Calculated properties

| Formula | Space group | System | Functional | Remark | Result |
|---|---|---|---|---|---|
| Si | - | interstitial copper atom complexed with a substitutional zinc atom, charge 0, spin 1/2, about Cs symmetry, nucleus: Si with 3 Si at 2.34 to 2.36 Å, 1 Zn at 2.42 Å and 1 Cu at 2.64 Å, 3.93 Å from the atom with the most spin | DD-PBE0 on HSE06 geometries | rough, as it's sensitive to the k-mesh; the isotropic part lacks core polarization | isotropic HFCC of ²⁹Si 8.31 MHz; ²⁹Si anisotropic hyperfine parameter b (with A∥ = a + 2b) -0.98 MHz |
| α-cristobalite SiO2(101) surface with 4.9 Si-H groups per nm² | - | reaction HfCl4 → HfCl3* + Cl* (opening one of the surface's Si-O bonds), A = 1.63 nm², P = 10 Pa | transition-state theory on HSE06-D3(BJ)//r2SCAN+rVV10 | r2SCAN+rVV10 missed its lab check on sticking probabilities; the product can fall back, so it assumes a further step that takes 1 s; with estimated vibrations | base-10 logarithm of the per-site net rate in s⁻¹ at 150 °C, assuming no competing reactions -19.7; base-10 logarithm of the per-site net rate in s⁻¹ at 250 °C, assuming no competing reactions -18.5; base-10 logarithm of the per-site net rate in s⁻¹ at 350 °C, assuming no competing reactions -17.8; base-10 logarithm of the per-site net rate in s⁻¹ at 450 °C, assuming no competing reactions -17.2 |
| CuAl2 | No. 140 | unsupported nanowire of diameter 1.91 nm with its axis along [001], made, 96-atom Al64Cu32 repeat unit, axial transport at 300 K | r²SCAN | not checked against measurements; the k-mesh may miscount a channel | ballistic conductance for a Fermi level shift of -0.2 eV 18.8 G₀; ballistic conductance for a Fermi level shift of -0.1 eV 21.4 G₀; ballistic conductance for a Fermi level shift of +0.1 eV 26.0 G₀; ballistic conductance for a Fermi level shift of +0.2 eV 26.5 G₀ |
| the reaction Ta(CH3)3Cl2* + AlCl3* → Ta(CH3)3Cl* + AlCl4* on Al-terminated Al3Ta(110) | - | - | RPBE//rev-vdW-DF2 | an adsorbed state has a lower form, perhaps behind a barrier; the barrier may be too low, as DFT didn't follow the whole path | activation energy E_a (reference: reactants adsorbed separately) 1.10 eV |
| the aqueous oxidation of the Si-Si bond of SiF3-Si(SiH3)3 (a cluster model of silicon) by H2O2 | - | 3 further explicit waters, etchant at 1 mol/L, multistep oxidation | r2SCAN-D4/SMD//B3LYP-D4 | this method missed its lab check | free energy of the pre-reaction complex with respect to the isolated reactants at 25 °C 27.8 kJ mol⁻¹; ΔG at 25 °C from the separated reactants to the first transition state (Si–O bond formation with hydrogen transfer) 19.3 kJ mol⁻¹; Gibbs free energy of the intermediate (adduct) relative to the separated reactants at 25 °C 15.0 kJ mol⁻¹; Gibbs free energy change from the separate reactants to transition state 2 (Si–O bond formation, Si–Si and O–O bond rupture, H transfer) at 25 °C 7.1 kJ mol⁻¹; ΔG_PC relative to isolated reactants (T = 25 °C) -491.7 kJ mol⁻¹ |
| the reaction cyclo[C(CHCH2)CHCHCHCH]* → cyclo[C(CHCH)CHCHCHCH]* + H* on Ir(211) | - | - | harmonic transition-state theory on r2SCAN+rVV10//rev-vdW-DF2 | the same calculation in rev-vdW-DF2 missed its lab check on barriers | base-10 logarithm of the forward reaction rate constant in s⁻¹ at 200 °C 7.3; base-10 logarithm of the forward reaction rate constant in s⁻¹ at 300 °C 8.3; base-10 logarithm of the forward reaction rate constant in s⁻¹ at 400 °C 9.0; log₁₀(k_−1/s⁻¹), reverse step, per site with θ = 1 for each reacting adsorbate, T = 300 °C 7.2 |
| the gas-phase reaction [Ba(OMe)2]2 → 2 Ba(OMe)2 | - | - | a collision-limit estimate on ωB97M(2)//PBE0-D3(BJ) | not checked against measurements | upper bound on log10(k∞/s⁻¹) at 200 °C -2.4; upper bound on log10(k∞/s⁻¹) at 300 °C 1.6; upper bound on log10(k∞/s⁻¹) at 400 °C 4.4 |
| pristine Ag(111) | - | ordered monolayer of the phosphonic acid C18H39O3P (R-PO(OH)2 → RPO3H* + ½ H2, R = octadecyl), 3.47 molecules per square nanometre, with 1 in the computational cell | rev-vdW-DF2 | this kind of calculation missed its lab check | z_max(molecules) − z_max(uncoated surface), excluding H atoms 17.2 Å |
| hydroxylated α-Al2O3(0001), with 15.3 bridging OH per nm² | - | band of the symmetric Si-C stretch of CH3 bonded to Si (mixed with the skeletal bend at Si bonded to two C, N and O; one mode per cell) at the reacting site after the step O-H* + SiMe2(NMe2)2 → O-SiMe2(NMe2)* + HNMe2, 1.4 nm² cell | GGA-PBEsol | not checked against measurements; the product may have lower forms | out-of-plane IR intensity per cell 0.1 km/mol |
| (OH + H)/Si0.5Ge0.5(100) (one Si–OH and one Ge–H per dimer, alternate sides of the row) | - | etch step (*Ge)(*GeH)(*Si)Si(OH) + HF(g) + HF(g) → (*GeH)(*Si)SiF(OH) + *GeH + HF(g) (HF breaking the Si-Ge back bond, with a second HF as the proton's relay), Si site with initial bond lengths Si–O 1.66 Å, Si–Si 2.36 Å, Si–Ge 2.39 and 2.47 Å, cleavage of the 2.39 Å bond, 1.22 nm² surface cell | HSE06-D3(BJ)//r2SCAN+rVV10 with a ωB97M-V cluster correction | not checked against measurements; one random arrangement of the alloy | E(slab with both reactants co-adsorbed) − E(slab) − ΣE(isolated molecules) -1.32 eV; reaction energy from separated reactants to separated products -0.63 eV; energy of the adsorbed products relative to the separated reactants -1.12 eV; desorption energy E_des of the volatile product 0.49 eV |
| clean monoclinic HfO2(-111) surface | - | Cl atom (bonded to 2 Hf of the surface) of reacted Si2Cl6 (split into Cl4Si2 (on Hf and O) and 2 × Cl (on Hf)), surface coverage 0.76 nm⁻² | r2SCAN ΔSCF on r2SCAN+rVV10 geometries | not checked against measurements; other products may be lower | Cl 2p3/2 binding energy shift relative to Cl bonded to Si in gas-phase Si2Cl6 -2.99 eV; initial-state part of BE(Cl 2p3/2) − BE(2p3/2 of Si-bonded Cl in Si2Cl6 gas) -1.54 eV; final-state term of ΔBE(Cl 2p3/2) vs. gas-phase Si2Cl6 (reference Cl bonded to Si) -1.45 eV |
| C5H5 adsorbed on Mo(110) | - | surface cell area 1.12 nm² | r2SCAN+rVV10//rev-vdW-DF2 | not checked against measurements | E_f per adsorbate at 0.9 nm⁻² (average, referenced to CH4(g) and H2(g)) 4.03 eV; E_f per adsorbate at 1.8 nm⁻² (average, referenced to CH4(g) and H2(g)) 4.03 eV; E_f per adsorbate at 2.7 nm⁻² (average, referenced to CH4(g) and H2(g)) 4.11 eV; E_f per adsorbate at 3.6 nm⁻² (average, referenced to CH4(g) and H2(g)) 4.15 eV |
| isolated system of one neutral helium atom and one neutral palladium atom | - | lowest-lying state found, measured from the free-atom dissociation limit | scalar-relativistic CCSD(T) | not checked against measurements | interaction potential at an internuclear distance of 0.3 Å 811.7 eV; interaction potential at an internuclear distance of 0.35 Å 562.2 eV; interaction potential at an internuclear distance of 0.4 Å 394.8 eV; interaction potential at an internuclear distance of 0.45 Å 281.4 eV; interaction potential at an internuclear distance of 0.5 Å 203.9 eV; interaction potential at an internuclear distance of 0.6 Å 112.3 eV |
| a-In2O3 | - | O atom (bonded to 4 In at 2.08 to 2.25 Å), sample 1, generated by quenching, no defect introduced | r2SCAN with semicore states | such values missed their lab check; a learned potential made the glass; the sign means little, as η is near 1 | oxygen-17 quadrupolar coupling C_Q 1.27 MHz |
| a-Si3N4 slab terminated by NH2 (4.3 nm⁻²) and NH (4.3 nm⁻²) | - | reaction N-H* + Si3H8 → N-SiH2(SiH3)* + SiH4, 1.16 nm² supercell | HSE06-D3(BJ)//r2SCAN+rVV10 | not checked against measurements; its edge-sharing tetrahedra may be unusually reactive; one patch of a glass that a learned potential made; other bonds change too; the slab has a lower form | energy change of reaction from isolated reactants to adsorbed products -1.21 eV; reaction energy from the separated reactants to the separated products -0.80 eV; E_des of the gaseous product 0.41 eV |
| oxygen vacancy near the a-HfO2/a-InGa3Zn2O8 interface | - | 6.3 Å into the amorphous InGa3Zn2O8 from interface 1, total charge +2, reaction: H in the O vacancy + H on a nearby anion → the vacancy + H2 | r²SCAN | one path at one site in one model; the H2 is bound to the site; a doubtful saddle; no saddle lies above both ends; not checked against measurements | ΔE‡ (forward) 1.16 eV |
| gaseous TiF4(NHMe2) | - | name: (dimethylamine)tetrafluorotitanium | ωB97M-V without VV10//ωB97X-D3(BJ) | not checked against measurements | orientationally averaged static electronic polarizability 10.4 Å3 |
| 3R-MoS2 | - | antimony substituting for sulfur, substitutional 3a site bonded to 3 Mo, mean bond length at the site 2.40 Å, atoms exchanged with the pure elemental phases | HSE | not checked against measurements | formation energy ΔE_f with the Fermi level at the center of the bandgap 1.87 eV; favoured charge state with the Fermi energy at the middle of the band gap -1 e; ΔE_f(q = -1) with the Fermi energy at the VBM 2.54 eV |
| Cu | No. 225 | step running along the [010] direction on the (100) facet, stepped (701) face without reconstruction, monolayer steps, 12.5 Å terrace width, mean of the 8-coordinate Cu atoms counting bonds up to 3.03 Å | GGA-PBEsol | - | displacement Δz from the ideal bulk site along the outward normal of the vicinal surface -0.05 Å; average change from bulk in the lengths of bonds to neighboring atoms -1.0 %; centroid of the occupied d-projected DOS with respect to E_F -2.46 eV |
| decomposition of chemisorbed or physisorbed HCO to surface-bound CH and O on N/Ti-terminated TiN(100) | - | - | rev-vdW-DF2 | - | C-O bond length in the transition state (breaking bond) 1.99 Å; ν_imag of the transition state (magnitude, slab frozen) 316 1/cm; transition-state net Bader charge of the adsorbate -0.66 e; E_ZPE(TS) − E_ZPE(IS) -0.05 eV |
| surface reaction H2O(ads) + O(ads) → 2 OH(ads) on Al-terminated RuAl(100) | - | - | harmonic transition-state theory on r2SCAN+rVV10//rev-vdW-DF2 | the same calculation in rev-vdW-DF2 missed its lab check on barriers; no saddle, as the path falls straight to the products | log10 of the forward rate coefficient in s⁻¹ per surface site at 200 °C, for unit coverages of the reactants 13.0; log10 of the forward rate coefficient in s⁻¹ per surface site at 300 °C, for unit coverages of the reactants 13.1; log10 of the forward rate coefficient in s⁻¹ per surface site at 400 °C, for unit coverages of the reactants 13.1; log₁₀(k_−1/s⁻¹), reverse step, per site with θ = 1 for each reacting adsorbate, T = 300 °C 4.7 |
| fluorine substituting for oxygen in amorphous indium gallium zinc oxide (In:Ga:Zn = 5:1:3) | - | original O-site coordination: 1 Ga + 3 In at 1.88, 2.16, 2.18 and 2.23 Å, respectively | HSE06 (relaxed in HSE06) | a learned potential made the glass; not checked against measurements; one site in one model; includes a lasting rearrangement of the glass | trap depth E_c − E_t (-1/+1) -0.89 eV |
| amorphous phase of In-Ga-Zn-O with 4:2:3 cation stoichiometry | - | O atom (bonded to 1 In, 1 Ga and 1 Zn; 3.12 Å from the defect) at an O vacancy holding one H (charge +1; as H on metal; the missing O was bonded to 3 In and 1 Zn; nearest metals In at 2.1 Å, In at 2.3 Å, Zn at 2.3 Å, In at 2.4 Å and Zn at 3.2 Å) | r²SCAN | such values missed their lab check; a learned potential made the glass | oxygen-17 quadrupolar coupling C_Q 5.40 MHz; EFG tensor asymmetry 0.42 |
| gas-phase reaction SnCl3(NiPr2) → SnCl3(NHiPr) + propene | - | - | transition-state theory on PBE0-D3(BJ) | not checked against measurements | common logarithm of the unimolecular rate coefficient in the high-pressure limit (s⁻¹), 200 °C -15.2; common logarithm of the unimolecular rate coefficient in the high-pressure limit (s⁻¹), 300 °C -10.2; common logarithm of the unimolecular rate coefficient in the high-pressure limit (s⁻¹), 400 °C -6.7 |